## methylated amorphous SiO2 (a model of SiOCH), with 2.8 Si-CH3 and 1.4 OH per nm², reaction [CH3O3S]* + Ru(EtCp)2 → EtCp* + [CH3O3S]Ru(EtCp) (Ru(EtCp)2 = bis(ethylcyclopentadienyl)ruthenium) at a full inhibitor layer of methanesulfonic acid (bound by MeSO3H + OH* → CH3SO3* + H2O; 0.7 per nm²), 1.45 nm² cell, gas at 10 Pa
transition-state theory on ωB97M-V//r2SCAN+rVV10 results
remark: not checked against measurements; a higher saddle may lie on the way; from a constrained structure, not a true saddle; one patch of a glass that a learned potential made; the slab may have a lower form; with estimated vibrations
log₁₀ of the net reaction rate per surface site (s⁻¹) at 150 °C, side reactions ignored: -41.7
log₁₀ of the net reaction rate per surface site (s⁻¹) at 250 °C, side reactions ignored: -33.9
log₁₀ of the net reaction rate per surface site (s⁻¹) at 350 °C, side reactions ignored: -28.7